Task: estimate the r2SCAN ΔSCF on r2SCAN+rVV10 geometries result for a surface Si atom (bonded to H and 2 Si, and to Si of the adsorbate; 0.1 Å above the adsorbate-free surface's top heavy atom; one of 2 alike) beside reacted SiF2 (inserted into a surface Si-Si bond) on H/Si(100)-(2×1) (1 ML, one H per dimer atom) (coverage = 0.85/nm2) (remark: its lab check passed, but had no case like this; other products may be lower).
Answer: silicon 2p3/2 ionisation energy referred to the adsorbate-free surface's vacuum level after calibration against a single measured line 104.10 eV, Si 2p3/2 CLS relative to the substrate component 0.25 eV, Si 2p3/2 core-level shift excluding final-state screening, relative to the same line of the substrate -0.13 eV and final-state contribution to the Si 2p3/2 core-level shift relative to the substrate peak 0.38 eV